Computed values

When Zn7S2Se3Te2 (R3m, #160) is calculated with WC (remark: doubtful: it includes the strain energy of another functional's geometry), the enthalpy of formation is -0.53 eV/atom.

We ran optPBE-vdW on intermetallic SrCaAu2 (Fm-3m, #225) and found that its enthalpy of formation is -0.84 eV/atom.

We ran DFT-PBEsol on NiGa2Se4 (I-42m) and found that its enthalpy of formation is -0.39 eV/atom.

When intermetallic WRu (Pmma, #51) is calculated with DFT (r2SCAN), the enthalpy of formation is 0.11 eV/atom.

When CsKCa2Sb2 (cesium potassium calcium antimonide) (P4mm, #99) is calculated with SCAN (remark: doubtful: it includes the strain energy of another functional's geometry), the enthalpy of formation is -0.91 eV/atom.

We ran vdW-DF on intermetallic YPt2Al (P6_3/mmc, #194) (remark: doubtful: it includes the strain energy of another functional's geometry) and found that its enthalpy of formation is -1.22 eV/atom.

When alpha-VIr (Cmmm) is calculated with RPA@r2SCAN (remark: doubtful: it includes the strain energy of another functional's geometry), the enthalpy of formation is -0.59 eV/atom.

We ran hybrid DFT (HSE06) on ScPd2Ga (P63/mmc) and found that its enthalpy of formation is -1.00 eV/atom.

When ZrVNbN3 (P3m1) is calculated with RPA@r2SCAN, the enthalpy of formation is -1.27 eV/atom.

When Ga3InP3Sb (Pm, #6) is calculated with BEEF-vdW, the enthalpy of formation is -0.23 eV/atom.

When IrB4 (iridium boride) (R-3m, #166) is calculated with TM, the enthalpy of formation is 0.07 eV/atom.

When In5BAs2Sb4 (P3m1) is calculated with PET-OMat-S (machine-learned potential), the enthalpy of formation is 0.13 eV/atom.

We ran rev-vdW-DF2 on NbIr7 (Fm-3m) (remark: doubtful: it includes the strain energy of another functional's geometry) and found that its enthalpy of formation is -0.25 eV/atom.

We ran r2SCAN+SOC on intermetallic AuSnIn2 (Pm, #6) (remark: doubtful: it includes the strain energy of another functional's geometry) and found that its enthalpy of formation is -0.08 eV/atom.

When TaNbS2 (tantalum niobium sulfide) (P-31m, #162) is calculated with DFT (LDA), the enthalpy of formation is -1.14 eV/atom.

Measurements on V2O (monoclinic) find a formation enthalpy of -1.58 eV/atom (298 K). We ran MS-B86bl on V2O (P-3m1) and found that its enthalpy of formation is -1.14 eV/atom.

When Hf2ZrN (hafnium zirconium nitride) (Immm, #71) is calculated with DFT (LDA) (remark: doubtful: it includes the strain energy of another functional's geometry), the enthalpy of formation is -1.19 eV/atom.

We ran DFT (r2SCAN) on Hg2Cd2SeTe3 (P3m1, #156) and found that its enthalpy of formation is -0.39 eV/atom.

When Zr2Te3SeCl4 (Cm, #8) is calculated with DFT (r2SCAN) (remark: doubtful: it includes the strain energy of another functional's geometry), the enthalpy of formation is -1.39 eV/atom.

We ran DFT-PBEsol on intermetallic SrMg6Al2 (P4/mmm, #123) and found that its enthalpy of formation is -0.07 eV/atom.

We ran DFT-PBEsol on ScRbSbH (P3m1, #156) and found that its enthalpy of formation is -0.45 eV/atom.

We ran DFT-PBEsol on Mn6SSe2Te3 (Pm, #6) (remark: not the ground state) and found that its enthalpy of formation is -0.02 eV/atom.

When Sr2SnGaSi (strontium tin gallium silicide) (Pm, #6) is calculated with hybrid DFT (HSE06), the enthalpy of formation is -0.47 eV/atom.

When intermetallic ZrAuIn (F-43m, #216) is calculated with DFT-PBEsol, the enthalpy of formation is -0.54 eV/atom.